DFT results

oxygen interstitial close to the amorphous Al2O3/amorphous SiO2 interface, on the a-SiO2 side, 5.5 Å from interface 1, bonds to Si: 2 at charge +1, 2 at charge -2 by TASK (remark: one site in one model; shallow levels aren't counted; includes a wider rearrangement of the stack; the defect moves or rebonds away from this site; its depth differs with its charge) → stable charge with the Fermi level at the VBM of amorphous Al2O3 0.00 e, stable charge with the Fermi level at the CBM of amorphous Al2O3 -2 e